Computed values

Task: estimate the evGW0@PBEsol result for monoclinic Ca2Ta2O7 (calcium pyrotantalate) in C2/m.
Answer: computed band gap Eg 6.80 eV